Calculated properties

With MACE-MPA-0 (machine-learned potential), we obtain for HfTa3SiC2 (Cmcm) a bulk modulus K of 258 GPa.
With MACE-MPA-0 (machine-learned potential), we obtain for PdNi2B (Cmcm) a bulk modulus K of 202 GPa.
With PBEsol+U+SOC, we obtain for CuAl3P2S2 (P-4m2) (on the lattice of CuAl3P2Se2) a bulk modulus K of 58 GPa.
With PET-MAD-S 1.6 (machine-learned potential), we obtain for GeSi8C (R3m) (same cell size and shape as SnSi8C) a bulk modulus K of 75 GPa.
Calculations on PbZnSe2 (C2/m) with PET-MAD-S 1.6 (machine-learned potential) yield a bulk modulus K of 44 GPa.
Calculations on Co2Cu4Al9 (P-3m1) with SevenNet-0 (machine-learned potential) yield a bulk modulus K of 119 GPa.
With PBEsol, we obtain for La2Cu2AlInGa4 (Pmm2) (same cell size and shape as La2Au2AlInGa4) a bulk modulus K of 60 GPa.
Calculations on ZrPd2In (P4/mmm) with HSE06 yield a bulk modulus K of 120 GPa.